Relaxed structures from a DFT study of C on Si's site next to interstitial Cl in Si (Fd-3m)

They can include metastable forms and reference structures, such as a clean host or a free molecule. Learned potentials proposed many of the starting structures, and made any amorphous part.

A periodic cell (CClSi215, charge -1), relaxed in HSE06:
217
Lattice="16.3327 0 0 0 0 16.3327 0 -16.3327 0" pbc="T T T"
Si 0.681 -15.653 0.684
Si 6.094 -15.653 0.712
Si 11.57 -15.654 0.694
Si 3.39 -12.935 0.691
Si 8.853 -12.935 0.712
Si 14.294 -12.932 0.692
Si 0.675 -10.213 0.679
Si 6.12 -10.213 0.684
Si 11.57 -10.208 0.705
Si 3.398 -7.491 0.674
Si 8.846 -7.484 0.688
Si 14.297 -7.504 0.687
Si 0.681 -4.768 0.67
Si 6.124 -4.763 0.679
Si 11.571 -4.763 0.688
Si 3.407 -2.043 0.669
Si 8.846 -2.04 0.683
Si 14.295 -2.045 0.683
Si 2.029 -11.569 2.043
Si 4.761 -8.849 2.042
Si 12.927 -6.157 2.027
Si 2.04 -6.128 2.037
Si 7.485 -6.122 2.046
Si 4.767 -3.401 2.039
Si 10.207 -3.398 2.046
Si 15.661 -3.403 2.045
Si 2.055 -0.681 2.034
Si 7.49 -0.674 2.047
Si 12.936 -0.685 2.046
Si 4.737 -14.294 2.073
Si 10.241 -14.289 2.083
Si 15.658 -14.293 2.052
Si 7.484 -11.571 2.057
Si 12.936 -11.578 2.064
Si 15.647 -8.877 2.065
Si 10.204 -8.848 2.057
Si 3.375 -15.651 3.431
Si 8.859 -15.655 3.415
Si 14.308 -15.671 3.406
Si 0.684 -12.925 3.411
Si 6.124 -12.935 3.414
Si 3.401 -10.214 3.398
Si 8.855 -10.219 3.42
Si 0.684 -7.497 3.398
Si 6.128 -7.49 3.404
Si 11.574 -7.5 3.42
Si 3.405 -4.765 3.4
Si 8.85 -4.763 3.408
Si 14.301 -4.813 3.358
Si 0.697 -2.021 3.402
Si 6.131 -2.04 3.403
Si 11.573 -2.046 3.404
Si 11.634 -12.949 3.469
Si 14.3 -10.254 3.451
Si 12.93 -3.48 4.69
Si 2.008 -14.29 4.792
Si 7.496 -14.291 4.775
Si 4.762 -11.569 4.765
Si 10.228 -11.585 4.78
Si 15.65 -11.638 4.835
Si 2.043 -8.855 4.759
Si 7.491 -8.851 4.771
Si 12.933 -8.874 4.784
Si 4.768 -6.127 4.764
Si 10.209 -6.127 4.771
Si 15.658 -6.139 4.759
Si 2.051 -3.397 4.76
Si 7.495 -3.397 4.771
Si 4.767 -0.678 4.759
Si 10.232 -0.668 4.782
Si 15.688 -0.649 4.785
Si 13.035 -14.31 4.852
Si 14.338 -2.161 5.98
Si 6.126 -15.651 6.126
Si 3.4 -12.929 6.11
Si 8.866 -12.94 6.145
Si 0.685 -10.221 6.118
Si 6.121 -10.212 6.122
Si 3.406 -7.497 6.118
Si 8.863 -7.5 6.128
Si 14.295 -7.496 6.127
Si 0.695 -4.777 6.116
Si 6.131 -4.763 6.125
Si 11.574 -4.765 6.123
Si 3.401 -2.02 6.12
Si 8.865 -2.034 6.131
Si 11.621 -15.673 6.151
Si 11.62 -10.279 6.158
Si 0.563 -15.535 6.252
Si 14.539 -13.138 6.333
C 15.802 -14.261 7.338
Si 13.074 -0.787 7.322
Si 4.756 -14.291 7.478
Si 10.238 -14.283 7.524
Si 13.001 -11.67 7.534
Si 1.981 -11.637 7.474
Si 7.48 -11.568 7.487
Si 4.74 -8.873 7.485
Si 10.232 -8.871 7.489
Si 15.653 -8.863 7.485
Si 2.049 -6.139 7.479
Si 7.494 -6.13 7.487
Si 12.938 -6.124 7.484
Si 4.759 -3.398 7.48
Si 10.247 -3.37 7.495
Si 15.678 -3.405 7.464
Si 7.493 -0.676 7.488
Si 2.015 -0.644 7.461
Si 15.164 -16.037 8.003
Si 0.492 -13.145 8.58
Si 3.407 -15.67 8.83
Si 6.113 -12.929 8.842
Si 3.358 -10.253 8.832
Si 8.756 -10.119 8.84
Si 0.678 -7.494 8.841
Si 6.086 -7.47 8.837
Si 11.57 -7.483 8.846
Si 3.412 -4.776 8.838
Si 8.863 -4.75 8.838
Si 14.305 -4.753 8.832
Si 0.738 -2.07 8.83
Si 6.126 -2.042 8.843
Si 11.655 -1.985 8.813
Si 8.847 -15.638 8.853
Si 11.386 -12.73 8.921
Si 14.28 -10.213 8.853
Cl 13.262 -14.918 8.982
Si 1.962 -14.308 10.101
Si 15.636 -11.671 10.099
Si 15.711 -0.677 10.117
Si 7.473 -14.284 10.212
Si 4.742 -11.574 10.2
Si 2.027 -8.869 10.198
Si 7.424 -8.794 10.219
Si 12.923 -8.843 10.212
Si 4.75 -6.121 10.207
Si 10.209 -6.117 10.207
Si 15.652 -6.123 10.199
Si 2.063 -3.434 10.198
Si 7.495 -3.397 10.203
Si 12.943 -3.388 10.197
Si 4.761 -0.685 10.204
Si 10.24 -0.652 10.191
Si 10.052 -11.417 10.256
Si 12.505 -13.861 10.638
Si 0.671 -15.661 11.531
Si 3.341 -12.949 11.503
Si 0.659 -10.282 11.505
Si 14.297 -1.98 11.513
Si 6.114 -15.654 11.568
Si 8.797 -12.904 11.593
Si 6.091 -10.2 11.569
Si 11.543 -10.169 11.59
Si 3.382 -7.49 11.561
Si 8.833 -7.467 11.571
Si 14.29 -7.485 11.564
Si 0.672 -4.757 11.562
Si 6.121 -4.756 11.563
Si 11.579 -4.753 11.56
Si 3.396 -2.046 11.56
Si 8.87 -2.027 11.553
Si 11.445 -15.63 11.712
Si 14.305 -12.835 11.664
Si 4.724 -14.29 12.898
Si 15.647 -14.307 12.923
Si 2.028 -11.586 12.908
Si 15.647 -8.884 12.891
Si 4.74 -8.841 12.934
Si 2.025 -6.124 12.923
Si 7.476 -6.112 12.934
Si 12.931 -6.12 12.929
Si 4.757 -3.398 12.926
Si 10.213 -3.397 12.925
Si 15.635 -3.369 12.898
Si 2.03 -0.674 12.911
Si 7.488 -0.676 12.924
Si 12.931 -0.664 12.931
Si 10.105 -14.257 13.027
Si 7.443 -11.552 12.951
Si 12.904 -11.506 12.99
Si 10.189 -8.818 12.952
Si 3.393 -15.656 14.281
Si 14.287 -15.647 14.301
Si 0.674 -12.939 14.283
Si 6.083 -12.932 14.293
Si 11.552 -12.917 14.322
Si 3.381 -10.216 14.283
Si 8.834 -10.203 14.303
Si 14.286 -10.175 14.323
Si 0.671 -7.506 14.266
Si 6.116 -7.484 14.291
Si 11.566 -7.468 14.305
Si 3.396 -4.766 14.282
Si 8.845 -4.753 14.291
Si 14.295 -4.752 14.278
Si 0.675 -2.036 14.276
Si 6.125 -2.04 14.283
Si 11.572 -2.036 14.289
Si 8.781 -15.651 14.353
Si 2.027 -8.85 15.645
Si 15.648 -6.136 15.64
Si 2.037 -3.401 15.641
Si 4.764 -0.676 15.644
Si 2.038 -14.294 15.65
Si 7.439 -14.28 15.697
Si 12.926 -14.287 15.665
Si 4.741 -11.569 15.66
Si 10.195 -11.557 15.679
Si 15.646 -11.574 15.651
Si 7.476 -8.841 15.661
Si 12.92 -8.834 15.673
Si 4.757 -6.122 15.651
Si 10.201 -6.112 15.661
Si 7.483 -3.395 15.652
Si 12.932 -3.403 15.652
Si 10.205 -0.674 15.659
Si 15.654 -0.681 15.654
